Calculated properties

Formula & Case & Method & Remark & Result \\
\hline
a-Al$_{2}$O$_{3}$ with F coverage of 7.2 nm⁻² & C atom (bonded to H and 3 F) of intact adsorbed CHF3, at a coverage of 0.90/nm² & PBEsol ΔSCF on r2SCAN+rVV10 geometries & its lab check passed, but had no case like this; one small patch, and a learned potential made the glass; the surface is metastable, as it has a lower form; less sure, as electrons probably drifted into a level that the hole pulls down & C 1s core ionization energy (relative to the vacuum level of the surface with no adsorbate, calibrated using one experimental peak) 298.98 eV \\
gas-phase ion-pair dissociation e⁻ + CH$_{3}$CHF → CH$_{3}$CF⁺ + H⁻ + e⁻ & parent molecule: 1-fluoroethyl radical & B2GP-PLYP-D3(BJ)//ωB97X-D3(BJ) & not checked against measurements & minimum energy thermochemically required for the reaction at 0 K 12.12 eV \\